DFT results

r2SCAN+U predicts that Mn3(PO4)2 (manganese(II) orthophosphate) (#14) has an elastic stiffness C46 of 6.2 GPa. r2SCAN predicts that Y4Ni4Al (#12) has an elastic stiffness C46 of -3.5 GPa.